ordered Mg0.5Zn0.5Te0.5S0.5 (space group P3m1), (11-20) slab by r2SCAN → surface energy σ 0.38 J/m^2